r²SCAN with HSE06 band edges gives v(In) in ZnIn2SnP4 (I-42m, No. 121) a (0/+) donor level above the valence band of 1.11 eV and a donor ionization energy (0/+) of 0.35 eV.